DFT results

With PBEsol, we obtain for Nb2CAs MAX phase a N(E) within ~0.2 eV of E_F of 0.361 states/eV per atom, a VRH shear modulus G of 132.5 GPa, a Young's modulus (Voigt–Reuss–Hill average) of 331.9 GPa, an elastic constant C11 of 359.5 GPa, an elastic constant C12 of 116.1 GPa and an elastic constant C13 of 176.1 GPa.
With PBE, we obtain for the Al-Ag compound AlAg (R-3m) a N(E) within ~0.2 eV of E_F of 0.339 states/eV per atom and a mean Fermi speed of 10.23 10⁵ m/s.
Calculations on Ru2CuNi (P3m1) with LDA yield a N(E) within ~0.2 eV of E_F of 1.038 states/eV per atom and a mean Fermi speed of 3.263 10⁵ m/s.
With WC, we obtain for RuO2 (ruthenium oxide) (P4_2/mnm) ([001] axis strained uniaxially by +0.5%) a N(E) within ~0.2 eV of E_F of 0.556 states/eV per atom, a strain energy per atom of 0.341 meV per atom and a uniaxial normal stress (compression negative) of 2.246 GPa.
Calculations on CaF2-type NiSi2 (at a pressure of 15 GPa) with LDA yield a N(E) within ~0.2 eV of E_F of 0.283 states/eV per atom and a mean Fermi speed of 6.236 10⁵ m/s.
With r2SCAN, we obtain for the Mo-Ir-Cu compound Mo2IrCu (Pmm2) a N(E) within ~0.2 eV of E_F of 0.662 states/eV per atom, a mean Fermi speed of 4.122 10⁵ m/s, a direction-averaged Drude plasma frequency of 5.266 eV and a direction-averaged resistivity scaling figure of merit (ρ_0λ) of 8.978 10⁻¹⁶ Ω m².
With PW91, we obtain for HfC2 (hafnium carbide) (P6/mmm) a N(E) within ~0.2 eV of E_F of 0.280 states/eV per atom and a mean Fermi speed of 8.768 10⁵ m/s.
Calculations on Zr2TiN (P63/mmc) with r2SCAN yield a N(E) within ~0.2 eV of E_F of 0.749 states/eV per atom.
With WC, we obtain for Lu (P63/mmc) a N(E) within ~0.2 eV of E_F of 1.560 states/eV per atom and a mean Fermi speed of 3.411 10⁵ m/s.
Calculations on HfTa2C3 (I4/mmm) with PBEsol yield a N(E) within ~0.2 eV of E_F of 0.286 states/eV per atom, a VRH shear modulus G of 223.7 GPa, a Young's modulus (Voigt–Reuss–Hill average) of 541.8 GPa, an elastic constant C11 of 587.5 GPa, an elastic constant C12 of 228.2 GPa and an elastic constant C13 of 117.4 GPa.
Calculations on CaRu2P2 (calcium ruthenium phosphide) (I4/mmm) with PBEsol yield a N(E) within ~0.2 eV of E_F of 0.281 states/eV per atom, a direction-averaged Drude plasma frequency of 4.231 eV, an intraband plasma frequency ω_p (E ∥ ab) of 3.892 eV, an intraband plasma energy for polarisation parallel to the c axis of 4.838 eV, a direction-averaged resistivity scaling figure of merit (ρ_0λ) of 17.24 10⁻¹⁶ Ω m² and an in-plane ρλ product of 20.20 10⁻¹⁶ Ω m².
With LDA+SOC, we obtain for the Ni-Ga compound Ni2Ga3 (P-3m1) (under biaxial strain of +2% in the (0001) plane, other dimensions fixed) a N(E) within ~0.2 eV of E_F of 0.293 states/eV per atom.